First-principles data

Q: What does DD-r2SCAN give for Ga on Al's site next to a vacancy of O in α-Al2O3 (R-3c) (net spin 0 μB at charge +2 and 1 μB at charge +1, in a metastable form at charge +1) (remark: one charge is never the lowest (negative U); such values missed their lab check)?
A: The emission linewidth at 0 K for electron capture by the +2 charge state is 0.75 eV and the emission linewidth at 0 K for hole capture by the +1 charge state is 0.76 eV.

Q: What does DD-r2SCAN give for a Rh_Mg center in periclase (MgO) (spin-polarized, total moment 0 μB at charge state +1 and 1 μB at charge state 0) (remark: such values missed their lab check)?
A: The emission linewidth at 0 K for electron capture by the +1 charge state is 0.81 eV and the emission linewidth at 0 K for hole capture by the 0 charge state is 0.78 eV.

Task: estimate the DD-r2SCAN result for a Fe_Si center in N2OSi2 (Cmc2_1) (spin-polarized, total moment 3 μB at charge state +1 and 4 μB at charge state 0) (remark: the spin is unsure; such values missed their lab check).
Answer: emission linewidth at 0 K for electron capture by the +1 charge state 0.67 eV

Q: What does HISS give for interstitial C in monoclinic ZrO2 (P21/c) (net spin 0 μB at charge +2 and 1 μB at charge +1) (remark: one charge is never the lowest (negative U); the host also self-traps holes; such values missed their lab check)?
A: The emission linewidth at 0 K for hole capture by the +1 charge state is 0.76 eV.

Q: What does r2SCAN meta-GGA give for Li on Al's site in wurtzite AlN (P63mc) (net spin 2 μB at charge 0 and 1 μB at charge -1) (remark: such values missed their lab check)?
A: The emission linewidth at 0 K for electron capture by the 0 charge state is 0.42 eV.

Task: estimate the DD-r2SCAN result for a Vac_Hf center in ordered Hf0.5Zr0.5O2 (Pc) (spin-polarized, total moment 1 μB at charge state -1 and 0 μB at charge state -2) (remark: such values missed their lab check).
Answer: emission linewidth at 0 K for electron capture by the -1 charge state 0.63 eV

Q: What does HISS give for the (Ti_Si–Vac_N) defect complex in beta-N4Si3 (P6_3/m) (N site surrounded by 3 Si atoms averaging 1.73 Å away, m_tot(q = 0) = 1 μB, m_tot(q = -1) = 0 μB) (remark: a lower electronic state was found; such values missed their lab check)?
A: The emission linewidth at 0 K for electron capture by the 0 charge state is 0.60 eV and the emission linewidth at 0 K for hole capture by the -1 charge state is 0.56 eV.

Task: estimate the DD-r2SCAN result for the (F_O–Vac_Ga) defect complex in beta-Ga2O3 (C2/m) (with the Ga site 4-coordinated by O (⟨d⟩ = 1.84 Å) and the O site 3-coordinated by Ga (⟨d⟩ = 1.91 Å), net spin moment 1 μ_B at q = -1, 0 μ_B at q = -2, q = -2 metastable) (remark: the host also self-traps holes; such values missed their lab check).
Answer: emission linewidth at 0 K for hole capture by the -2 charge state 0.58 eV

Q: What does HSE06 hybrid DFT give for a Co_Si center in 3C-CSi (F-43m) (spin-polarized, total moment 0 μB at charge state +1 and 1 μB at charge state 0) (remark: a lower electronic state was found; such values missed their lab check)?
A: The emission linewidth at 0 K for electron capture by the +1 charge state is 0.41 eV and the emission linewidth at 0 K for hole capture by the 0 charge state is 0.42 eV.

Task: estimate the HSE06 hybrid DFT result for Ti on Hf's site next to interstitial N in monoclinic HfO2 (P21/c) (net spin 1 μB at charge +2 and 0 μB at charge +1) (remark: a lower electronic state was found; such values missed their lab check).
Answer: emission linewidth at 0 K for electron capture by the +2 charge state 0.44 eV

Q: What does DD-r2SCAN give for a Ni_Y center in cubic O3Y2 (Y site, CN = 6 (O), d_avg = 2.28 Å, M = 2 μB (q = -1), 1 μB (q = -2), metastable at q = -1) (remark: one vibration describes it poorly; the host also self-traps holes; such values missed their lab check)?
A: The emission linewidth at 0 K for hole capture by the -2 charge state is 0.47 eV.

Q: What does HISS give for a Vac_Al center in rhombohedral AlLaO3 (spin-polarized, total moment 1 μB at charge state 0 and 0 μB at charge state -1) (remark: the same atoms are lower as another defect; one charge is never the lowest (negative U); such values missed their lab check)?
A: The emission linewidth at 0 K for electron capture by the 0 charge state is 0.53 eV.

Q: What does r2SCAN meta-GGA give for the (Vac_Si–H_i) defect complex in quartz (O2Si) (P3_221) (net moment 1 μB in the 0 state and 0 μB in the -1 state, metastable atomic configuration in the 0 and -1 states) (remark: such values missed their lab check)?
A: The emission linewidth at 0 K for electron capture by the 0 charge state is 0.64 eV and the emission linewidth at 0 K for hole capture by the -1 charge state is 0.55 eV.

Task: estimate the HISS result for the (Fe_Ga–N_i) defect complex in alpha-GaN (spin-polarized, total moment 4 μB at charge state 0 and 3 μB at charge state -1) (remark: such values missed their lab check).
Answer: emission linewidth at 0 K for electron capture by the 0 charge state 0.38 eV and emission linewidth at 0 K for hole capture by the -1 charge state 0.38 eV

Q: What does HSE06 hybrid DFT give for a Mn_Ge center in rutile GeO2 (spin-polarized, total moment 3 μB at charge state 0 and 4 μB at charge state -1) (remark: a lower electronic state was found; such values missed their lab check)?
A: The emission linewidth at 0 K for hole capture by the -1 charge state is 0.65 eV.

Task: estimate the r2SCAN meta-GGA result for the (Ge_Si–Se_Si) defect complex in Si-I (spin-polarized, total moment 0 μB at charge state +2 and 1 μB at charge state +1) (remark: such values missed their lab check).
Answer: emission linewidth at 0 K for electron capture by the +2 charge state 0.07 eV and emission linewidth at 0 K for hole capture by the +1 charge state 0.07 eV